Within DFT (PBEsol), lutetium scandium oxide (R3m) is found to have a CBM effective mass of 0.89 m₀.
Within PBE+U, RbCrTi3O8 (Cm) is found to have a cell volume per atom of 12.2 Å3/atom.